Computed values

| compound | space group | functional | mean distance from Ge to its 13 nearest neighbours [Å] | mean distance from Si to its 13 nearest neighbours [Å] |
|---|---|---|---|---|
| GeSiV2 | No. 4 | r2SCAN meta-GGA | 2.748 | 2.738 |